Within r2SCAN, a Pt6Sb(10-11) slab in P63/m, No. 176 is found to have a work function of 4.85 eV. Within LDA, a Mg3Cu2(1 0 -2) slab in C2/m, No. 12 is found to have a work function of 3.50 eV. a TiAl2Ge(1 1 4) slab in I4/mmm, No. 139 was studied in r2SCAN, where its work function equals 4.31 eV. Within r2SCAN, a Mo35C4(0 0 1) slab in I4/mmm, No. 139 is found to have a work function of 4.15 eV. a VZn3Ga3(0001) slab in R-3m, No. 166 was studied in r2SCAN, where its work function equals 4.14 eV. The (01-12) surface of CsSc2S3 in P-3m1 was studied in LDA, where its work function equals 2.86 eV. Within r2SCAN+rVV10, a CsZrTe2(0001) slab in R-3m, No. 166 is found to have a work function of 1.87 eV. Within r2SCAN, a ScC(2 1 0) slab in Pnma, No. 62 is found to have a work function of 3.47 eV. Within r2SCAN, a NbSi2P4(0001) slab in P63/mmc, No. 194 is found to have a work function of 5.59 eV. a Hf6PtC4Cl3(0 0 1) slab in C2/m, No. 12 was studied in r2SCAN, where its work function equals 3.84 eV. an Ir2HfIn(1 1 0) slab in Fm-3m, No. 225 was studied in PBEsol, where its work function equals 4.40 eV. Within r2SCAN, the (110) surface of TiNb3SiS4 in I4/mcm is found to have a work function of 5.40 eV. a HfMo2O6(1 0 -1) slab in P21/c, No. 14 was studied in r2SCAN, where its work function equals 4.76 eV. The (111) surface of MoGeSb in P4/nmm was studied in PBEsol, where its work function equals 4.51 eV. Within r2SCAN, a Ti14Ge3N12(0001) slab in P-6m2, No. 187 is found to have a work function of 5.49 eV. Within PBEsol, the (0001) surface of Hf2Zr2Hg2C3 in P-3m1 is found to have a work function of 4.21 eV. a Ta5N6(11-23) slab in P63/mcm, No. 193 was studied in r2SCAN, where its work function equals 3.82 eV. The (021) surface of CoPt in Cmcm was studied in r2SCAN, where its work function equals 4.55 eV. Within r2SCAN, a W2MoN3(1 1 0) slab in P4/mmm, No. 123 is found to have a work function of 3.95 eV. Within r2SCAN, a TaNi4IrBi2(0 0 1) slab in P4/mmm, No. 123 (nonmagnetic calculation) is found to have a work function of 4.29 eV. Within r2SCAN, the (110) surface of Li8Ga in I4/mmm is found to have a work function of 3.11 eV. a LuSc2Ge3(1 1 3) slab in Cmcm, No. 63 was studied in r2SCAN, where its work function equals 4.08 eV. a BaCa2Ru2O7(1 1 1) slab in P42/mnm, No. 136 was studied in r2SCAN+rVV10, where its work function equals 2.88 eV. Within r2SCAN, a Zr6ON2(1 1 2) slab in Pnnm, No. 58 is found to have a work function of 3.37 eV.